Formula & Space group & Theory & Atomic volume [Å³ per atom] \\
\hline
Rh₃Cd₂Sb & P-3m1 & hybrid DFT (HSE06) & 16.2 \\